Computed values

gas-phase dissociation Zn(OH)(iPr-amd) → Zn(iPr-amd) + OH, iPr-amd: N,N'-diisopropylacetamidinato by PBE0-D3(BJ)//ωB97X-D3(BJ) (remark: not checked against measurements) -> BDE at 0 K 4.14 eV
gas-phase dissociation GeHEt → GeH + C2H5 by r2SCAN-D4//ωB97X-D3(BJ) (remark: not checked against measurements) -> BDE at 0 K 2.32 eV
gas-phase dissociation SiMeF2 → SiF2 + CH3 by r2SCAN-D4//ωB97X-D3(BJ) (remark: not checked against measurements) -> BDE at 0 K 1.94 eV
gas-phase dissociation AlMe(CF3) → Al(CF3) + CH3 by B2GP-PLYP-D3(BJ)//ωB97X-D3(BJ) (remark: not checked against measurements) -> BDE at 0 K 1.81 eV
gas-phase dissociation Cu(dmap)2 → Cu(dmap) + dmap, dmap: 1-dimethylamino-2-propoxo by r2SCAN-D4//ωB97X-D3(BJ) (remark: not checked against measurements) -> BDE at 0 K 3.80 eV
gas-phase dissociation SiMe3(NEt2) → SiMe2(NEt2) + CH3 by PBE0-D3(BJ)//ωB97X-D3(BJ) (remark: not checked against measurements) -> BDE at 0 K 3.70 eV
splitting of a free BrF4 molecule into neutral BrF3 and F fragments by ωB97M-V//ωB97X-D3(BJ) (remark: not checked against measurements) -> BDE at 0 K 1.07 eV
the gas-phase dissociation Ru(dmae) → Ru + dmae, dmae: 2-dimethylaminoethoxo by B2GP-PLYP-D3(BJ)//ωB97X-D3(BJ) (remark: not checked against measurements; a ground state's spin is unsure; spin-contaminated; an atom's spin-orbit lowering may be too small) -> BDE at 0 K 3.34 eV
CrO2(OH) + OH dissociation channel of the isolated CrO2(OH)2 molecule by r2SCAN-D4//ωB97X-D3(BJ) (remark: not checked against measurements; the double hybrid and the other functionals disagree) -> BDE at 0 K 3.79 eV
the gas-phase dissociation Ru(allyl) → Ru + allyl by B2GP-PLYP-D3(BJ)//ωB97X-D3(BJ) (remark: not checked against measurements; an atom's spin-orbit lowering may be too small) -> BDE at 0 K 2.87 eV
gas-phase dissociation WO2(OMe)2 → WO(OMe)2 + O by r2SCAN-D4//ωB97X-D3(BJ) (remark: not checked against measurements) -> BDE at 0 K 7.30 eV
the gas-phase dissociation MoH2F4 → MoHF4 + H by PBE0-D3(BJ)//ωB97X-D3(BJ) (remark: not checked against measurements) -> BDE at 0 K 1.48 eV
splitting of a free NFCl molecule into neutral NF and Cl fragments by r2SCAN-D4//ωB97X-D3(BJ) (remark: not checked against measurements) -> BDE at 0 K 2.12 eV
splitting of a free SiHF2I molecule into neutral SiHF2 and I fragments by r2SCAN-D4//ωB97X-D3(BJ) (remark: not checked against measurements) -> BDE at 0 K 3.28 eV
reaction ZnI(g) → Zn(g) + I(g) by ωB97M-V//ωB97X-D3(BJ) (remark: not checked against measurements) -> BDE at 0 K 0.98 eV
reaction CF3CH=CF2(g) → CF3CHCF(g) + F(g), parent molecule: 1,1,3,3,3-pentafluoropropene by ωB97M-V//ωB97X-D3(BJ) (remark: not checked against measurements) -> BDE at 0 K 5.55 eV
gas-phase dissociation InMe(NH3) → In(NH3) + CH3 by ωB97M-V//ωB97X-D3(BJ) (remark: not checked against measurements) -> BDE at 0 K 2.30 eV
loss of one Mg atom from Mg(O2CH) to give O2CH in the gas phase by ωB97M-V//ωB97X-D3(BJ) (remark: not checked against measurements) -> BDE at 0 K 3.53 eV
gas-phase dissociation GeMe3(acac) → GeMe3 + acac, acac: acetylacetonato by r2SCAN-D4//ωB97X-D3(BJ) (remark: not checked against measurements) -> BDE at 0 K 3.17 eV
the gas-phase dissociation Mo(NtBu)2H2 → Mo(NtBu)H2 + NtBu by PBE0-D3(BJ)//ωB97X-D3(BJ) (remark: not checked against measurements; the double hybrid and the other functionals disagree) -> BDE at 0 K 4.91 eV
splitting of a free CHFBrI molecule into neutral CHFBr and I fragments by r2SCAN-D4//ωB97X-D3(BJ) (remark: not checked against measurements) -> BDE at 0 K 1.96 eV
loss of one Bi atom from Bi(SH) to give SH in the gas phase by CCSD(T)//ωB97X-D3(BJ) (remark: not checked against measurements) -> BDE at 0 K 2.12 eV
gas-phase dissociation AlMe2(NMe2) → AlMe2 + NMe2 by PBE0-D3(BJ)//ωB97X-D3(BJ) (remark: not checked against measurements) -> BDE at 0 K 3.85 eV
splitting of a free IrH2 molecule into neutral IrH and H fragments by r2SCAN-D4//ωB97X-D3(BJ) (remark: not checked against measurements) -> BDE at 0 K 3.12 eV